Calculated properties

WMoSe4 [Pmmn, orthorhombic], +1% (010) biaxial strain, out-of-plane dimension fixed | PBE+D3(BJ) | hole mass (harmonic mean over directions): 0.850 m_e | energy relative to the unstrained cell: 2.631 meV/atom | mean in-plane stress, positive in tension: 2.218 GPa
SnSi4C5 [I-4m2], +1.5% biaxial strain in the (100) plane | GFN1-xTB (tight binding) | hole mass (harmonic mean over directions): 0.807 m_e | energy relative to the unstrained cell: 7.005 meV/atom | mean in-plane stress, positive in tension: 6.314 GPa
wurtzite AlSb [P6_3mc, hexagonal], 0.5 GPa | MACE-MPA-0 (machine-learned potential) | lowest optical phonon at the zone centre (negative if imaginary): 52.66 cm⁻¹
Ge3Sn [P2_1/m, monoclinic] | DFT (r2SCAN) | volume: 26 Å³/atom
AlB3N4 [Imm2, orthorhombic], 1 GPa | GFN1-xTB (tight binding) (remark: doubtful: it relaxed to a cell whose proportions differ from the given one's by over 8%) | volume: 11 Å³/atom
CuHFCl [R3m, rhombohedral], (0001) in-plane biaxial strain of -1% | PBE+D3(BJ) (remark: doubtful) | hole mass (harmonic mean over directions): 0.881 m_e
B1 MgS | DFT (PBEsol) | calculated smallest direct gap: 3.509 eV
Al3NP2 [I-4m2, tetragonal] | DFT (PBE) | volume: 17 Å³/atom